First-principles data

Crystal	System	Theory	Remark	Chain tilt θt away from the perpendicular to the surface [deg]
pristine Ir(111)	ordered monolayer of the thiol C6H5F9S (R-SH → RS* + ½ H2, R = 1H,1H,2H,2H-perfluorohexyl), 2.24 molecules per nm², 1 per cell	rev-vdW-DF2	this kind of calculation missed its lab check; such tilts were far too large	62
pristine Pt(111)	ordered monolayer of the carboxylic acid C13H23F3O2 (R-COOH → RCOO* + ½ H2, R = 12,12,12-trifluorododecyl), 3.75 molecules per nm², 1 per cell	rev-vdW-DF2	this kind of calculation missed its lab check; such tilts were far too large	47